Simulation summary

Compound  System  Theory  net Bader charge of the reacting Cu atom at the TS [e]  net Bader charge of the reacting S atom at the TS [e]  net Bader charge of the reacting Hf atom at the TS [e]  net Bader charge of the reacting N atom at the TS [e]
Cu (111), bare  reaction [C4H9S]* + Hf(NMe2)4 → NMe2* + [C4H9S]Hf(NMe2)3* (Hf(NMe2)4 = tetrakis(dimethylamido)hafnium) at a full inhibitor layer of diethyl sulfide (bound by Et2S → C4H9S* + ½ H2; 2.7 per nm²), less one molecule per cell,, 1.48 nm² of surface per supercell  r2SCAN+rVV10  0.20  -0.23  2.32  -1.14